- α-cristobalite SiO$_{2}$(101) with a single-silanol density of 4.9 nm⁻², band of the Si-O stretch of OH bonded to Hf and Si (one mode per cell) at the reacting site after the step O-HfCl3* + H → O-HfCl2* + HCl (earlier: HfCl4 binds at O-H and loses Cl as HCl), supercell cross-section 1.6 nm²: r²SCAN+rVV10 (remark: not checked against measurements; the product may have lower forms; less sure, as it couples to atoms that were held) infrared band strength per cell for out-of-plane polarisation 42 km/mol
- aqueous conversion of [Zn(C6H15NO3)(H2O)2]²⁺ (distorted octahedral, singlet, ligand bound by 3 alcohol OH and 1 amine N, protonated at coordinated alcohol O ×3) to [Zn(C6H15NO3)(H2O)]²⁺ (trigonal bipyramidal, singlet, ligand bound by 3 alcohol OH and 1 amine N, protonated at coordinated alcohol O ×3), balanced by liquid water; ligand, in any protonation state: triethanolamine: r²SCAN-D4/SMD//B3LYP-D4 with no outer waters (remark: not checked against measurements) standard Gibbs energy change at 25 °C 7.4 kJ/mol
- β-Si$_{3}$N$_{4}$(0001) surface terminated with 6.0 NH$_{2}$ and 6.0 NH per nm², band of the N-H stretch of hydrogen-bonded NH2 bonded to Hf and Si (one mode per cell) at the reacting site after the step N-H* + HfBr4 → N-HfBr3* + HBr, supercell cross-section 1.5 nm²: PBEsol (remark: the product may have lower forms) average length of the stretching bonds 1.051 Å
- Ir(hfac)(CO)2 adsorbed on Ir(111) precovered with 1.2 hfac per nm², 1.61 nm² cell, hfac: hexafluoroacetylacetonate: r²SCAN+rVV10//rev-vdW-DF2 (remark: the same calculation in rev-vdW-DF2 missed its lab check on clean surfaces) binding energy to the surface (negative if bound) -3.51 eV, shift in adsorption energy vs. the clean surface (positive if weaker) 0.10 eV
- Ge(100)-2×1 with the dangling bond of every dimer atom saturated by one H, etch step (*Ge)2(*GeH)GeF + H2O(g) → (*Ge)2GeF(OH) + *GeH2 (H2O breaking the Ge-Ge dimer bond), supercell cross-section 1.28 nm²: HSE06-D3(BJ)//r²SCAN+rVV10 with a ωB97M-V cluster correction (remark: r2SCAN+rVV10 missed its lab check on barriers) activation energy from the adsorbed state 1.22 eV
- the aqueous cleavage of the Ge-Ge bond of GeH3-GeH3 (a cluster model of germanium) by HF2⁻ with NH4⁺, 3 further explicit waters, etchant at 1 mol/L, its parts already together, direct path with no adduct: LC-ωPBE-D3(BJ)/SMD//B3LYP-D4 (remark: this method missed its lab check; the change with temperature is unreliable; ωB97M-V's barriers for Ge and SiGe are far above those from measured etch rates) log10(k$_{Eyring}$/s⁻¹) per bond at 80 °C with 1 mol/L pre-associated etchant -11.7
- fluorinated monoclinic HfO2(-111), with 18.3 F per nm², reaction Hf(CH3CN)* + CH3CN(g) → Hf(CH3CN)2* at a top Hf atom (originally bonded to 6 F; already out on the surface, 6.3 Å from its lattice site), in a rebuilt form of the surface, 1.31 nm² cell: HSE06-D3(BJ)//r²SCAN+rVV10 (remark: not checked against measurements; the surface has many rebuilt forms, and lower ones may exist; the surface is metastable, as it has a lower form) reaction energy of the ligand's uptake -1.65 eV
- amorphous ternary oxide containing indium and zinc in a mole ratio of 2 to 1, O atom (bonded to 3 In and 1 Zn; 3.24 Å from the defect) at interstitial H (charge -1; as H on metal; nearest metals In at 1.9 Å, In at 2.0 Å, Zn at 2.9 Å, In at 3.1 Å and In at 3.1 Å): r2SCAN (remark: not checked against measurements; a learned potential made the glass; usually not the lowest form at this charge; without the cell's charged background, about 0.2 eV higher per unit of positive charge; with the core hole its sign may differ) O 1s BE shift (initial state only) vs. mean O BE of the defect-free film -0.63 eV, initial-state contribution to the O 1s binding energy shift, referenced to the same atom with no defect present 0.06 eV
- amorphous ternary oxide containing gallium and zinc in a mole ratio of 1 to 2, Zn atom (with a share of the trapped electrons; neighbours O at 2.00, 2.18 and 2.30 Å; nearest metal Zn at 2.44 Å; 2.8 Å from the defect) at an O vacancy holding one H (charge -1; as H on metal; the missing O was bonded to 1 Ga and 3 Zn; nearest metals Ga at 1.8 Å, Zn at 2.1 Å, Zn at 2.2 Å, Zn at 2.8 Å and Zn at 3.2 Å): HSE06 on r²SCAN geometries (remark: such values missed their lab check; a learned potential made the glass; metals trap two of the electrons, and in HSE06 such forms are almost never as stable as charge +1) zinc-67 quadrupolar coupling C_Q -29.7 MHz, electric field gradient asymmetry parameter 0.58
- Pd$_{2}$Si [P-62m], Be$_{\mathrm{i}}$ diffusion: optB86b-vdW on r²SCAN geometries (remark: not checked against measurements) migration energy for three-dimensional diffusion 1.67 eV, dissolution energy of Be at the rate-limiting saddle point (reference: bulk beryllium) 1.58 eV
- (10-10) surface of AlN with one NH$_{2}$ group on each outermost aluminum atom and one hydrogen atom on each outermost nitrogen atom, reaction N-H* + Si2Cl6 → N-Si(SiCl3)Cl2* + HCl (first ligand exchange; SiCl3 = trichlorosilyl), slab area 0.93 nm² per cell: r²SCAN+rVV10 calculated band gap of the thin slab before the reaction step (surface states included) 4.14 eV, calculated HOMO–LUMO gap of the thin slab after reaction (including surface states, any gaseous by-product removed) 4.10 eV
- amorphous ternary oxide containing indium and gallium in a mole ratio of 2 to 1, O atom (neighbours Ga at 1.85 Å (which has 4 O), In at 2.14 Å (5 O), In at 2.32 Å (6 O), In at 2.33 Å (6 O)), defect-free quenched configuration #6, spectral broadening 1 eV, measured ZnO peak used as the energy calibration standard: r²SCAN with half a core hole (remark: not checked against measurements; a learned potential made the glass) O K-edge absorption cross section at the 1st of 3 peaks 0.96 Mb, σ$_{peak}$ (O K-edge, 2nd of 3 peaks) 0.93 Mb, σ$_{peak}$ (O K-edge XAS, peak 3 of 3) 0.95 Mb
- reaction of HF$_{2}$⁻ with Si(OH)$_{3}$-CH$_{2}$F in water that breaks the Si-C bond (cluster model of an as-made or post-plasma low-k film), with 3 extra explicit water molecules and 1 M etchant, via an associative route: PBE0-D3(BJ)/SMD//B3LYP-D4 (remark: this method missed its lab check; B3LYP-D4 and ωB97M-V disagree, so the saddle may be misplaced) ΔG‡(25 °C, largest rise from reactants or any earlier minimum) 138.8 kJ/mol, log10 of the Eyring rate constant per bond (s⁻¹) at 25 °C and 1 M etchant -11.5
- amorphous ternary oxide containing indium and zinc in a mole ratio of 1 to 1, hydroxyl's O at interstitial H (charge +1): LAK on r²SCAN geometries (remark: such values missed their lab check; a learned potential made the glass; some sites aren't minima in HSE06; some sites include a lasting rearrangement of the glass) mean magnitude of the ¹⁷O quadrupolar coupling constant C_Q over the 6 sites coordinated by 1 In and 2 Zn 5.55 MHz, magnitude of the ¹⁷O quadrupole coupling constant C_Q (e²qQ/h), mean of 4 sites bonded to 3 Zn 4.36 MHz
- Si(100)-2×1 with the dangling bond of every dimer atom saturated by one F, etch step (*Si)SiF3 + Br2(g) → *SiBr + SiBrF3(g) (Br2 breaking the last Si-Si back bond; once the site has reacted with 2 F2), supercell cross-section 1.18 nm²: r²SCAN+rVV10 (remark: may include the relief of strain in an etched pit) zero-point correction ΔE$_{ZPE}$ to the energy of reaction from isolated reactants to isolated products 0.01 eV
- pristine Mo(110) slab, band of the symmetric Mo-C stretch of C bonded to three Mo and O (one mode per cell) at the reacting site after the step Ru(dmbd)(CO)3 → Ru(dmbd)(CO)2* + CO* (dmbd = 2,3-dimethylbutadiene), supercell cross-section 1.1 nm²: PBEsol (remark: such values missed their lab check in r2SCAN+rVV10; the product may have lower forms) harmonic frequency 531 cm^-1